Simulation summary

| Compound | System | Functional | Remark | Nearest-neighbor distance from the molecule's Cl to surface Cu [Å] | d(Hf_mol···N_inh), shortest [Å] | Hf height of the precursor above the pristine layer's top heavy atom [Å] | net Bader charge of the adsorbed molecule [e] |
|---|---|---|---|---|---|---|---|
| bare Cu(111) surface | HfCl4 adsorbed on a full inhibitor layer of pyrrole (bound by pyrrole → C4H4N* + ½ H2; 4.0 per nm²), less one molecule per cell,, 1.48 nm² of surface per supercell | r²SCAN+rVV10 | the inhibitors move aside, over an unknown barrier | 2.34 | 2.33 | -0.3 | -0.05 |